DFT results

Q: What does HISS give for the (1 1 0) facet of V<sub>4</sub>WIr<sub>5</sub> in P4/mmm (d<sub>slab</sub> = 7.7 Å)?
A: The density of states within about 0.2 eV of the Fermi level is 0.710 states/eV per atom.